With vdW-DF-C09, we obtain for a neutral Hᵢ center in romarchite (SnO) (cell size N_atoms = 32) a density of states within about 0.4 eV of the Fermi level of 0.071 states/eV per atom.

Calculations on NiRuSi₄ in P4/mmm, #123 with LAK yield a density of states within about 0.4 eV of the Fermi level of 0.311 states/eV per atom.

Calculations on TiMoSeTe₃ in P3m1, #156 with rev-vdW-DF2 yield a density of states within about 0.4 eV of the Fermi level of 0.446 states/eV per atom.

With rSCAN, we obtain for Al substituting for Ge (site 1 of 2) in R8 Ge in R-3 (1 in 32) a density of states within about 0.4 eV of the Fermi level of 0.118 states/eV per atom.

With WC, we obtain for CrFeN₂ in P3m1, #156 a density of states within about 0.4 eV of the Fermi level of 0.740 states/eV per atom, a spin polarisation near the Fermi level of 7.52 % and a largest spin moment on one atom of 1.229 μB.

With r2SCAN, we obtain for D023 ZrAl₃ a density of states within about 0.4 eV of the Fermi level of 0.254 states/eV per atom.

Calculations on HfTa₃C₄ in Pm3̄m, #221 with LAK yield a density of states within about 0.4 eV of the Fermi level of 0.307 states/eV per atom.

Calculations on NiCuAg in Cmcm, #63 with r2SCAN+rVV10 (remark: doubtful) yield a density of states within about 0.4 eV of the Fermi level of 0.704 states/eV per atom.

Calculations on an As_N center (site 3 of 3) in Ti₃CN₂ in P1̄, #2 (1 out of 12) with LDA yield a density of states within about 0.4 eV of the Fermi level of 0.359 states/eV per atom.

Calculations on a neutral Cᵢ center in ScTaC₂ in R3̄m, #166 (cell size N_atoms = 28) with PW91 yield a density of states within about 0.4 eV of the Fermi level of 0.199 states/eV per atom.

With optB88-vdW, we obtain for a neutral V_Si center (site 2 of 4) in Si₂CGe in P3m1, #156 (cell size N_atoms = 32) a density of states within about 0.4 eV of the Fermi level of 0.159 states/eV per atom.

Calculations on Pb substituting for Al in ZrTaAlC in P-3m1 (12.5% Pb) with PBEsol yield a density of states within about 0.4 eV of the Fermi level of 0.357 states/eV per atom.

Calculations on a Ta_Nb center in TiNbCuAl₅ in P4/mmm, #123 (1 out of 4) with r2SCAN yield a density of states within about 0.4 eV of the Fermi level of 0.638 states/eV per atom.

With PBEsol, we obtain for a neutral V_Ta center in TaSi₂ in P3₂12, #153 (cell size N_atoms = 27) a density of states within about 0.4 eV of the Fermi level of 0.292 states/eV per atom.

Calculations on a neutral Sn vacancy (site 5 of 5) in Sn5C4Ge in Cm (30-atom cell) with rVV10 yield a density of states within about 0.4 eV of the Fermi level of 0.263 states/eV per atom.

With LDA, we obtain for a neutral V_N center in MoN in P6₃/mmc, #194 (cell size N_atoms = 32) a density of states within about 0.4 eV of the Fermi level of 0.418 states/eV per atom.

Calculations on the (112̄0) surface plane of GaSe in P6₃/mmc, #194 (thickness t = 3.8 Å) with PBE yield a density of states within about 0.4 eV of the Fermi level of 0.418 states/eV per atom.

With r2SCAN, we obtain for a neutral W_Ir center in WIrO₆ in P4/mmm, #123 (cell size N_atoms = 32) a density of states within about 0.4 eV of the Fermi level of 0.367 states/eV per atom.

Calculations on a neutral S_Ta center in TaMoS₃Se in P3m1, #156 (cell size N_atoms = 24) with PBE yield a density of states within about 0.4 eV of the Fermi level of 0.153 states/eV per atom.

With PBE, we obtain for a Ca_Sr center in SrPtGe₃ in I4mm, #107 (dopant: Ca, 11.1%) a density of states within about 0.4 eV of the Fermi level of 0.339 states/eV per atom.

With PBEsol, we obtain for Fe substituting for Co in Co2Al3 in C2/m (25% Fe) a density of states within about 0.4 eV of the Fermi level of 0.615 states/eV per atom.

Calculations on WTiGe2 in Pmm2 with r2SCAN yield a density of states within about 0.4 eV of the Fermi level of 0.422 states/eV per atom.

With WC, we obtain for NbMoSe₄ in P6̄m2, #187 (remark: doubtful) a density of states within about 0.4 eV of the Fermi level of 0.390 states/eV per atom.

Calculations on Sc substituting for Zr (site 6 of 6) in Zr6Co4GeSi5 in Cm (16.7% Sc) with r2SCAN yield a density of states within about 0.4 eV of the Fermi level of 0.654 states/eV per atom.